When strontium scandium rhodium sulfide (SrScRhS4) [#11] is calculated with r²SCAN, the mass density is 3.86 g/cm3, the E_hull (compound itself excluded from the hull) is 64 meV per atom and the E_coh is 4.97 eV/atom.